DFT-HSE06 gives the point defect Ca(Bi) in rhombohedral Bi2Se3 a nearest-neighbour Ca–Se distance, charge state -1 of 2.93 Å and a Ca dopant offset from the lattice site at q = -1 of 0.09 Å.